Simulation summary

According to LAK on r2SCAN geometries, a Ga atom (bonded to 5 O; 3.77 Å from the defect) at an O vacancy holding one H (charge +1; as H on metal; the missing O was bonded to 1 In and 3 Zn; nearest metals Zn at 1.9 Å, Zn at 2.0 Å, In at 2.0 Å, Zn at 2.8 Å and Zn at 3.3 Å) in amorphous InGaZnO4 (a-InGaZnO4) (remark: such values missed their lab check; a learned potential made the glass; includes a lasting rearrangement of the glass) has a ⁷¹Ga C_Q of -3.3 MHz.